Computed values

Ni2AgCuAl6 [P3m1], neutral Ni vacancy (site 1 of 2), 40-atom cell, from the pure elements / PET-OMat-S (machine-learned potential) / formation energy 1.92 eV
monoclinic Ni2ZnSn3Pb [Cm] / PBEsol / density of states within about 0.4 eV of the Fermi level 0.404 states/eV per atom / shear modulus (Hill average) 35.88 GPa / Young's modulus (Hill average) 94.15 GPa / highest zone-centre vibration of the computed cell 217.5 cm⁻¹ / energy of mixing from Ni2ZnSn4 and Ni2ZnPb4 in the R-3m structure 8.938 meV/atom / Poisson's ratio (Hill average) 0.312
hexagonal ZrZn3 [P63/mmc], (0001) facet, t_film = 10.8 Å / LDA (remark: doubtful: it includes the strain energy of another functional's geometry) / surface energy 1.76 J/m²
triclinic Ga2AsSb [P1], neutral V_Sb (site 1 of 4), 48-site supercell / r2SCAN / mean outward shift of the defect site's first shell of neighbours -0.344 Å / largest shift of a host atom 0.579 Å
monoclinic La2O3 [C2/m], N_O (6-fold site), -1% (11-20) epitaxial strain, dopant fraction 1/18 / rSCAN (remark: doubtful: it includes the strain energy of another functional's geometry) / substitution energy 5.32 eV
cubic ScIrCoIn [F-43m] / PBEsol / bulk modulus 172 GPa
rhombohedral Al5P2AsSb2 [R3m], (11-20) facet, t_film = 6.1 Å / r2SCAN / ionization energy 5.28 eV
monoclinic Sn2WMo2S10 [Cm], 2D sheet, thickness of 2 layers / HSE06+D3 / theoretical smallest direct gap 0.953 eV
KNaTl2O2 [Cm], (010) surface, 5.3 Å film / HSE06 / surface energy 0.32 J/m²
AlVO4 [F-43m], Ti substituting for V, 25% Ti / rVV10+U (remark: doubtful) / net spin moment of the cell 0.002 μB / largest spin moment on one atom 0.000 μB
orthorhombic SrPtO3 [Cmcm], neutral V_Pt, 30-site supercell / r2SCAN / mean outward shift of the defect site's first shell of neighbours 0.203 Å / largest shift of a host atom 0.476 Å
tetragonal HfTi5Nb2N8 [I4/mmm] / HSE06 / density of states within about 0.4 eV of the Fermi level 0.374 states/eV per atom